DFT results

Formula	Space group	System	Method	WF [eV]
ordered Sn0.5Ge0.25Si0.25 (010) surface	Cm, #8	11.0 Å thick film	PBEsol	4.13
ScRu	-	(110) thin film, ~9 Å thick, outermost Sc replaced by Ti	r2SCAN	4.37